## CaPdPtGe₂ (P4/nmm)
HSE results
calculated VBM–CBM gap: 0.00 eV

## CrB-type VB (Cmcm), (100)-oriented surface, 6.0 Å film
HSE results
calculated VBM–CBM gap: 0.00 eV
expt.: bulk VB (Cmcm): band gap = 0 eV (metallic, no gap)

## YMn2PN (Cmcm)
SOGGA results
calculated VBM–CBM gap: 0.00 eV

## As2O3 (C2), sheet, 4 layers
HSE12s results
calculated VBM–CBM gap: 4.85 eV
expt.: bulk As2O3 (phase not stated): band gap = 4.0 eV